First-principles data

formula, symmetry, system, theory, result
A15 Mo3Ge, Pm-3n, "Mo migration by the vacancy mechanism, path: the easiest", r2SCAN on a learned potential's paths, migration energy 1.70 eV
BaAgScSe3, P2_1/m, potassium dopant on a barium site, r2SCAN+rVV10 with HSE06 band edges, acceptor level (0/-) above Ev 0.03 eV; acceptor level (0/-) below Ec 1.39 eV
Sc8CoNi2, C2/m, "(100)-oriented surface, terminated by a half layer of Co over Sc", DFT-r2SCAN, mean tensile surface stress (τ11 + τ22)/2 1.6 N/m
Mg2InPN4, Pmn2_1, missing magnesium atom, r2SCAN with HSE06 band edges, double acceptor level (-/2-) above Ev 1.74 eV; double acceptor level (-/2-) below Ec 1.47 eV